Crystal & Case & Method & Remark & Reactant-complex free energy at 25 °C, referenced to the free reactants [kJ mol⁻¹] & Free energy ΔG of the reaction intermediate referenced to infinitely separated reactants (adduct, 25 °C) [kJ mol⁻¹] & Gibbs free energy ΔG at 25 °C of the second transition state, in which the Ge–Si bond breaks and H is transferred, referenced to infinitely separated reactants [kJ mol⁻¹] & G(product complex) − G(separated reactants) at 25 °C [kJ mol⁻¹] \\
\hline
the aqueous cleavage of the Ge-Si bond of Ge(SiH3)F2-SiH3 (a cluster model of SiGe) by OH⁻ & 3 further explicit waters, etchant at 1 mol/L, associative path & PBE0-D3(BJ)/SMD//B3LYP-D4 & this method missed its lab check & 28.7 & -35.2 & 73.4 & -57.2 \\